DFT results

[HSE06 + SOC] GaAs/AlP0.5As0.5 interface grown on GaAs(110): Ec(second layer) - Ec(first layer) = -0.063 eV, Ev(first layer) - Ev(second layer) = 0.757 eV, theoretical band gap Eg of the first layer = 1.304 eV, theoretical band gap Eg of the second layer = 1.999 eV
[r2SCAN+rVV10] tetragonal AlInAs2(100) [zincblende (110)]/tetragonal CdSnP2(110) heterojunction (remark: not checked against measurements): Ev(film) - Ev(substrate) = 0.16 eV, Ec(film) - Ec(substrate) = 0.46 eV
[r2SCAN+rVV10 with HSE06 band edges] Li2O(110) (antifluorite type)–Co(0001) interface: n-type barrier height = 3.39 eV
[r2SCAN+rVV10 with HSE06 band edges] cubic InP(110)/TiO2(110) [P42/mnm] heterojunction: Ev(film) - Ev(substrate) = 1.52 eV, Ec(film) - Ec(substrate) = -0.47 eV
[DFT-r2SCAN] ZrRu on AlN(000-1): energy per unit interface area = 2.46 J/m2
[r2SCAN+rVV10] P63mc MoN(10-10) on Pm-3m KZnF3(100) (remark: this method failed a lab check: work of separation): interface separation energy = 1.67 J/m2
[r2SCAN+rVV10 with HSE06 band edges] P-3m1 TiS2(0001) on Fm-3m Na2Te(111): Ev(film) - Ev(substrate) = -0.09 eV, Ec(film) - Ec(substrate) = -2.19 eV
[DFT-r2SCAN] TiRh3 on Si(110): energy per unit interface area = -1.28 J/m2